We ran r2SCAN + one-dimensional multiphonon theory with HSE06 coupling on Te replacing O (TeO) in m-ZrO2 (3-fold Zr-coordinated O site, mean distance 2.09 Å, total magnetic moment 1 μB for q = +1 and 0 μB for q = 0) (remark: it has rearranged away from the named sites; one charge is never the lowest (negative U); the host also self-traps holes; from an extrapolated curve; depends on where the coupling is taken; such values missed their lab check badly, and real capture can be far faster) and found that its direct non-radiative multiphonon capture cross-section for holes at 300 K, defect initially in charge state 0 is 3.4e-19 cm². We ran B2GP-PLYP-D3(BJ)//ωB97X-D3(BJ) on the gas-phase dissociative ionization e⁻ + CuCp(N2) → Cu(N2) + Cp⁺ + 2 e⁻ (remark: not checked against measurements; a ligand is only loosely held, with no true bond) and found that its minimum energy thermochemically required for the reaction at 0 K is 11.75 eV. When cyclo[CH(O)CH2CH2CHCHCH2CH2CH]* + O* → cyclo[CCH2CH2CHCH(O)CH2CH2CH]* + OH* on Ir(211) is calculated with rev-vdW-DF2 (remark: a lower path, on which other bonds change too, may exist), the C–H distance in the transition state, breaking bond is 1.38 Å, the H-O bond length in the transition state (forming bond) is 1.22 Å, the absolute value of the transition-state imaginary frequency, frozen slab is 1416 1/cm, the net atomic Bader charges summed over the adsorbate in the transition state is -0.91 e and the ΔZPE‡ (forward) is -0.16 eV. We ran PBEsol ΔSCF on HSE06 geometries on a Si atom (bonded to 3 Si at 2.30 to 2.36 Å; 0.0 Å from the defect's centre; 1.8 Å into the Si from the interface) at a Si dangling bond (backed by three Si, a centre of the Pb family) (charge -1; 1.8 Å into the Si from the interface) in a stack of atomistic model 2 of SiO2 on the (110) surface of silicon (remark: atoms' shifts narrowly missed their lab check; one small model of the interface; the frozen core made Si's shifts 12% too large in test molecules) and found that its silicon 2p core-electron binding energy relative to its average inside the Si with the defect absent is -1.32 eV, its Si 2p initial-state shift with respect to the average binding energy in the interior of the silicon without the defect is -1.32 eV and its Si 2p final-state shift, referenced to the mean peak position in the interior of the pristine Si is 0.00 eV. When a freestanding (111)-oriented Hf0.5Zr0.5O2 thin film 5 cation layers thick, cut from the ferroelectric orthorhombic Pca2_1 phase (c as the polar axis, Hf layers alternating with Zr layers, 45 Å² surface cell with 1 H⁺ bound to the negative side and 1 OH⁻ to the positive side) is calculated with r2SCAN+rVV10 (remark: not checked against measurements), the surface stress along the 7.14 Å cell edge (tensile positive) is 5.31 N/m, the surface stress f_⊥ (perpendicular to the 7.14 Å cell edge, positive for tension) is 2.90 N/m and the absolute value of the shear surface stress τ_xy with x parallel to the 7.14 Å lattice vector is 0.14 N/m. When the C interstitial (C_{i}) in intermetallic Mo3Al (Pm-3n) is calculated with PBEsol + defect scattering theory (remark: not checked against measurements), the residual resistivity per atomic percent in the dilute limit is 19.8 μΩ cm per at.%. When loss of one F atom from adsorbed SiF2N(CH3)2 to the surface, forming SiFN(CH3)2* and F*, on Si-terminated TiSi2 (C54) (111) is calculated with harmonic transition-state theory on r2SCAN+rVV10//rev-vdW-DF2 (remark: the same calculation in rev-vdW-DF2 missed its lab check on barriers), the decadic logarithm of the forward rate coefficient in s⁻¹ at 200 °C is 3.9, the decadic logarithm of the forward rate coefficient in s⁻¹ at 300 °C is 5.7, the decadic logarithm of the forward rate coefficient in s⁻¹ at 400 °C is 6.9 and the log₁₀(k_−1/s⁻¹), reverse step, per site with θ = 1 for each reacting adsorbate, T = 300 °C is 13.1. We ran r2SCAN-D4//ωB97X-D3(BJ) on the dissociation of RuCl2Br into RuCl2 and Br in the gas phase (remark: not checked against measurements) and found that its BDE(0 K) is 2.34 eV. When randomly distributed Cu_Al substitutional defects in intermetallic RhAl (Pm-3m) (11.8 defects per 100 lattice sites, i.e. 24% of the Al sublattice) is calculated with PBEsol, the density is 8.88 g/cm3 and the volume change relative to the perfect crystal with the same number of lattice sites (uncertainty at least 0.5 percentage points) is -1.2 %. When the reaction In (second layer) + Si (top layer) → In (top layer) + Si (second layer) (direct exchange between the top two layers; the two bonded atoms swap places directly, with no adatom or vacancy to help) on clean strained-Si (001) surface (2×1, −1.5% in-plane strain) (surface supercell of 2.29 nm²) is calculated with r2SCAN+rVV10 (remark: its electronic state is in doubt; the surface rearranged as it relaxed), the ZPE(final state) − ZPE(initial state) is 0.00 eV. When the S-S pair (SO–SO) in alpha-quartz SiO2 (P3221) (charge +2, atom: Si with 3 O at 1.58 to 1.59 Å and 1 S at 2.32 Å, 2.3 Å from the defect) is calculated with r2SCAN ΔSCF (remark: such values missed their lab check; the frozen core may make Si's shifts 10 to 20% too large), the ΔE_B(Si 2p) relative to the perfect crystal is 1.99 eV, the Si 2p initial-state CLS vs. defect-free bulk is 2.48 eV and the screening contribution to the Si 2p binding-energy shift with respect to the pristine crystal is -0.49 eV. When a freestanding (001) thin film (t = 0.59 nm) of NbAs (niobium arsenide) (I41md) (4 atomic planes, different top and bottom terminations (top: Nb), ordered array of 8.3 N adatoms per nm² on the upper surface, at 300 K, current flow in the poorer-conducting in-plane ⟨100⟩ direction) is calculated with PBEsol on rescaled r2SCAN geometries (remark: not checked against measurements), the ballistic Landauer conductance per width is 5.27 G₀/nm, the G_ballistic/A is 0.699 ×10¹⁵ S/m², the ballistic conductance per unit area relative to bulk is 12.9, the ratio of electrical conductivity to that of the bulk for a common constant relaxation time is 6.98 and the ballistic conductance relative to the clean film along the same crystal direction is 1.32. When a surface O atom (bonded to H and 2 Mo; donating an H bond to O; 0.5 Å above the adsorbate-free surface's top heavy atom) beside reacted HCOOH (split into CHO2 (on Mo) and H (on O)) on Mo(110), with half a layer of O in threefold hollows (2×1) (coverage 0.89 per nm²) is calculated with RPBE ΔSCF on r2SCAN+rVV10 geometries (remark: other products may be lower), the binding energy E_b of the oxygen 1s level with respect to the Fermi energy after calibration to one experimental line is 531.20 eV. We ran PBE0-D3(BJ) on the gas-phase reaction W(OEt)6 → W(OH)(OEt)5 + C2H4 and found that its absolute value of the TS imaginary frequency is 1434 1/cm, its d(C-H) of the breaking bond in the transition state is 1.269 Å, its d(O-C) of the breaking bond in the transition state is 2.111 Å and its forming O-H bond length in the transition state is 1.461 Å. When the midpoint of the slip by 1/6[11-2] on (111) in a random fcc Ir0.5Rh0.5 alloy (without segregation) is calculated with r2SCAN (remark: rough), the dilation normal to the fault plane is 0.06 Å. We ran r2SCAN on SnO2 (P42/mnm) with a substitutional bromine concentration of 1.7×10²¹ cm⁻³ (3.12% of the oxygen positions) (periodic array of neutral dopants, at the undoped r2SCAN lattice, site symmetry m) (remark: not checked against measurements; another form is close in energy, and other methods may prefer it) and found that its change in the Fermi level's height above the CBM on including SOC (rigid bands of the undoped host filled with as many electrons) is -0.001 eV. When an O atom (bonded to 3 In and 1 Ga; 3.59 Å from the defect) at interstitial H (charge +1; as a hydroxyl; nearest metals Zn at 2.4 Å, In at 2.7 Å, Zn at 2.9 Å, Ga at 3.0 Å and Zn at 3.0 Å) in InGaZnO4 quenched into the amorphous state at 3 K ps⁻¹ is calculated with r2SCAN (remark: not checked against measurements; a learned potential made the glass; includes a lasting rearrangement of the glass; without the cell's charged background, about 0.2 eV higher per unit of positive charge; with the core hole its sign may differ), the O 1s binding energy shift without final-state effects, relative to the O average in the defect-free film is 0.70 eV and the O 1s binding energy shift in the initial-state approximation, relative to the same atom without the defect is 0.28 eV. When W (Im-3m) (in compression along [111], other stresses relaxed) is calculated with r2SCAN (remark: past the first instability in r2SCAN), the smallest eigenvalue ρv² of the acoustic tensor under 18% compressive strain is -8.9 GPa, the smallest eigenvalue ρv² of the acoustic tensor under 20% compressive strain is -57.0 GPa and the smallest eigenvalue ρv² of the acoustic tensor under 30% compressive strain is -495.6 GPa. We ran HSE06 on the Al-vacancy pair (AlSi–VSi) in Si-I (charge -1, spin 1, about D3d symmetry, nucleus: Si with 4 Si at 2.35 to 2.36 Å, 3.96 Å from the atom with the most spin, mean of 12 alike) (remark: the ground state is unsure; the isotropic part lacks core polarization) and found that its ²⁹Si Fermi contact term is -4.30 MHz and its anisotropic HF interaction constant b for ²⁹Si (defined by A∥ = a + 2b) is -1.45 MHz. When O-deficient site (V_O) with added N close to the a-Al2O3/a-InGaZn4O7 interface (in the amorphous Al2O3, 0.2 Å away from interface 1) is calculated with HSE06 (remark: one site in one model), the net spin moment, q = 0 is 1 μB, the nearest-neighbor distance of the N atom, to Ga, charge state 0 is 1.91 Å, the atomic charge of N in the intrinsic atomic orbital basis, charge state 0 is -0.95 e and the largest atomic Hirshfeld spin population, on N, charge state 0 is 0.62 μB. We ran r2SCAN-D4//ωB97X-D3(BJ) on the ionizing electron–W(C6H6)(CO)3 collision producing W(CO)3 + C6H6⁺ + 2e in the gas phase (remark: not checked against measurements) and found that its minimum energy thermochemically required for the reaction at 0 K is 12.25 eV. When a threefold-coordinated Ga atom with one dangling bond and three As neighbours, near the interface between HfO2 and GaAs(110) (1.0 Å into the GaAs from interface 2, the lower (110) face of GaAs against HfO2, total charge 0, reaction: Ga• + HF → Ga-F + H) is calculated with r2SCAN (remark: one path at one site in one model; the released atom ends up bonded, not free; not checked against measurements), the ΔE_IS vs. DB⁰ + HF(g) is 0.08 eV, the final-state energy, E_FS, with the bare neutral dangling bond and HF in the gas phase as the energy zero is -0.87 eV and the total-energy change from separated reactants to separated products is 0.44 eV. When the gas-phase protolysis HfF4 + HCl → HfClF3 + HF is calculated with transition-state theory with Eckart tunneling on ωB97M-V//ωB97X-D3(BJ) (remark: this method missed its lab check on rates), the base-10 logarithm of the high-pressure-limit probability of reaction per collision at 100 °C is -5.1, the base-10 logarithm of the high-pressure-limit probability of reaction per collision at 200 °C is -4.8, the base-10 logarithm of the high-pressure-limit probability of reaction per collision at 300 °C is -4.5 and the base-10 logarithm of the high-pressure-limit probability of reaction per collision at 400 °C is -4.3. We ran r2SCAN+rVV10//rev-vdW-DF2 on Rh(211) with adsorbed cyclo-CCCH(O)CHCHCH (remark: the same calculation in rev-vdW-DF2 missed its lab check; the slab's lower magnetic state isn't used) and found that its E_f [H2O(g)/CH4(g)/H2(g) reference] is 6.64 eV.